The Ga_Si-Ga_Si complex in 4H-silicon carbide (No. 186) (4H polytype, charge -1, spin 1/2, on the hexagonal site of Si and the hexagonal site of Si, about Cs symmetry, nucleus: C with 4 Si at 1.88 to 1.89 Å, 6.15 Å from the atom with the most spin, mean of 2 alike) was studied in r2SCAN on HSE06 geometries (remark: in a test radical the isotropic part was over 25% off the all-electron value), where its isotropic ¹³C hyperfine coupling constant equals 6.35 MHz and its dipolar part of the ¹³C hyperfine interaction, (A∥ − A_iso)/2 equals 2.72 MHz.

The B_C-Sn_C complex in diamond (carbon) (charge 0, spin 1/2, about C3v symmetry, nucleus: C with 4 C at 1.52 to 1.54 Å, 3.62 Å from the atom with the most spin, mean of 3 alike) was studied in r2SCAN on HSE06 geometries (remark: in a test radical the isotropic part was over 25% off the all-electron value), where its isotropic ¹³C hyperfine coupling constant equals 16.3 MHz and its dipolar part of the ¹³C hyperfine interaction, (A∥ − A_iso)/2 equals 2.37 MHz.